First-principles data

pair of neutral Re and Bi atoms in vacuum, vs. Ecm, classical scattering on the repulsive part of V(r), lowest state found; scalar-relativistic r2SCAN (remark: not checked against measurements); transport cross-section σtr at E = 100 eV: 6.13 Å²; transport cross-section σtr at E = 300 eV: 4.01 Å²; transport cross-section σtr at E = 1000 eV: 2.35 Å²; transport cross-section σtr at E = 3000 eV: 1.36 Å²
Si(100)-(2×1), with one H on each dimer atom versus amorphous SiO2 with 4.1 OH per nm², initial uptake of HfCl4 after the inhibitor acetic acid (100 Pa; a full layer wherever it stays), precursor at 10 Pa; transition-state theory on rev-vdW-DF2//r2SCAN+rVV10 (no better than guessing on published processes) (remark: this method missed its lab check on sticking probabilities; first steps on ideal surfaces, not a film's selectivity; one patch of a glass that a learned potential made; the limits are for a further step that takes 1 s or no time; the slab has a lower form; this approach missed its lab check on selectivity; uptake on SiO2 may be too low); log10(uptake rate on H-terminated Si / uptake rate on SiO2) at 150 °C (lower bound): -14.4; log₁₀ of the H-terminated Si to SiO2 uptake-rate ratio at 150 °C (upper limit): -8.1
near-interfacial V_O defect with one S atom added, a-Al2O3 on a-In3GaZn2O8, 0.4 angstroms inside the In3GaZn2O8 (amorphous) from interface 1; r²SCAN (remark: one site in one model; the glass itself may hold the carrier; the passivant doesn't stay bonded at the defect; includes a wider rearrangement of the stack; an unsure charge correction; the same calculation in HSE06 missed its lab check); (+4/+2) charge transition level above the a-In3GaZn2O8 VBM: 0.83 eV; (+4/0) charge transition level above the a-In3GaZn2O8 VBM: 0.91 eV
alpha-quartz SiO2 (space group P3221), Re on Si's site, charge -1, spin 2, about C2 symmetry, nucleus: Si with 4 O at 1.58 to 1.63 Å, 3.18 Å from the atom with the most spin, mean of 2 alike; r2SCAN on HSE06 geometries (remark: the ground state is unsure; the isotropic part lacks core polarization); ²⁹Si a_iso: -6.95 MHz; axial component b of the ²⁹Si hyperfine tensor (A∥ = a + 2b): -0.71 MHz
the gas-phase reaction TeH(NiPr2) → TeH(NHiPr) + propene; PBE0-D3(BJ); imaginary frequency of the transition state (absolute value): 1325 cm⁻¹; RTS(C-H) for bond breaking: 1.636 Å; RTS(N-C) for bond breaking: 1.589 Å; interatomic distance between nitrogen and hydrogen in the transition state, for the bond that forms: 1.161 Å
amorphous InGaZnO4 of low density (5.24 g/cm³), O atom (bonded to 2 In and 1 Ga at 1.83 to 2.18 Å), defect-free, quenched sample 5; LAK on r2SCAN geometries (remark: such values missed their lab check; a learned potential made the glass); oxygen-17 quadrupolar coupling C_Q: 5.30 MHz
Mo(110), with half a layer of O in threefold hollows (2×1), O atom (bonded to Mo, and to 3 Mo of the surface) of intact adsorbed MoO2Cl2, coverage 0.89 per nm²; r2SCAN ΔSCF on r2SCAN+rVV10 geometries (remark: its lab check passed, but had no case like this; partly dissociated, with a bond stretched by over 18%); O 1s core-level binding energy (CLBE, Fermi-level reference, aligned to one measured peak): 530.71 eV
H-covered Si(001)-2×1, strained by −3.0% in its plane, reaction SiCl2(g) + H* → SiHCl2* (insertion in a surface bond) at a surface Si atom, 2.22 nm² cell; ωB97M-V//r2SCAN+rVV10 (remark: not checked against measurements); Ea from the adsorbed state: 0.73 eV; apparent barrier referenced to separated reactants: 0.29 eV; backward reaction barrier: 2.07 eV; effective energy barrier (largest climb from any state to any later state on the path): 0.73 eV
iridium (Ir) (space group #225), free-standing (110) nanofilm (thickness 1.09 nm), thickness: 8 atomic layers, adsorbate: Cl (ordered, top side only), coverage: 9.5 atoms/nm²; PBEsol on rescaled r2SCAN geometries (remark: functionals differ widely on its moments); largest atomic moment, m_max: 0.00 μ_B
bare AlN (10-10) substrate, F atom (bonded to Si, and to Al of the surface; one of 2 alike) of intact adsorbed SiF4, coverage = 1.08/nm2; r2SCAN ΔSCF on r2SCAN+rVV10 geometries (remark: its lab check passed, but had no case like this; at best metastable, as a reacted form is lower; less sure, as electrons probably drifted into a level that the hole pulls down); F 1s XPS binding energy referred to the vacuum level of the surface before adsorption and calibrated to a single measured peak: 694.57 eV
Si (Fd-3m) with Al on 1.56% of the Si sites (7.7×10²⁰ cm⁻³), periodic array of neutral dopants, at the undoped r2SCAN lattice, no spin-orbit coupling; HSE06 on r2SCAN geometries (remark: not checked against measurements); ΔEV on doping (host-core aligned): 0.147 eV; spectral weight PKm(k) of the valence band edge state: 94 %; percentage contribution of aluminum to the valence band maximum (VBM): 3.3 %; doping-induced conduction band edge shift (aligned at the host cores): 0.051 eV; spectral weight PKm(k) of the conduction band edge state: 99 %; Al share of the CB edge: 1.0 %
the gas-phase reaction Sn(hmds)2 + HF → SnF(hmds) + SiMe3(NHSiMe3), hmds: bis(trimethylsilyl)amido; r2SCAN-D4//PBE0-D3(BJ) (remark: not checked against measurements; the reactants first form a complex; the barrier from the reactants' complex may be much higher); enthalpy of activation at 298 K (one step, relative to separated reactants): -43.1 kJ/mol
α-AlF3(01-12) (CN = 5 site), ligand transfer F* + SiCl2(CH3)2 → Cl* + SiFCl(CH3)2, which hands Cl to a top Al atom (originally bonded to 5 F), 1.92 nm² slab cell; rev-vdW-DF2//r2SCAN+rVV10 (remark: r2SCAN+rVV10 missed its lab check on barriers; the ligand ends on another atom); largest cumulative energy rise from any state to a later one on the reaction and desorption pathway: 0.79 eV
β-Si3N4(0001) with 6.0 NH2 and 6.0 NH per nm², band of the Si-N stretch of NH2 bonded to Si (mixed with the motion of the slab's own bonds; one mode per cell) at the reacting site after the step N-H* + HfCp(NMe2)3 → N-Hf(C5H5)(NMe2)2* + HNMe2, 1.5 nm² cell; GGA-PBEsol (remark: the product may have lower forms); mean bond length ⟨r⟩ of the stretching bonds: 1.726 Å
the first intermediate in the aqueous cleavage of the Si-Si bond of SiH2(OH)-SiH(SiH3)2 (a cluster model of silicon) by HF, 3 further explicit waters, etchant at 1 mol/L, associative path; at this point: adduct; ωB97M-V/SMD//B3LYP-D4; Si–Si(leaving group) Wiberg bond index: 0.90; IAO partial charge of the central Si: 0.99 e; IAO charge on the leaving Si: -0.05 e; Wiberg bond order of the new Si–F bond: 0.35
oxygen vacancy near the a-HfO2/a-In2O3 interface, 2.0 Å into the amorphous HfO2 from interface 1, total charge +1, reaction: H in the O vacancy → the vacancy + H on a nearby anion; HISS + transition-state theory with a kT/h prefactor (remark: one path at one site in one model; the products have a lower arrangement; not checked against measurements); log10 of the reverse-reaction rate per second with zero-point vibrational energy correction, 125 °C: 0.8; log10 of the reverse-reaction rate per second with zero-point vibrational energy correction, 400 °C: 6.0